First-principles data

According to r2SCAN, monoclinic Ge1 Ni4 Si3 Ti4 in Pm has a density of electronic states g(E) within roughly 0.4 eV on either side of the Fermi level of 0.468 states/eV per atom.
At the r2SCAN level, rhombohedral Cd3 Mg1 Se4 in R3̄m shows a ρ of 6.278 g/cm³, a ⟨dNN⟩ of 2.808 angstrom, a unit-cell parameter a of 3.985 angstrom, a lattice constant c of 39.08 angstrom and an average nearest-neighbor distance at the 6-coordinate Mg site of 2.768 angstrom.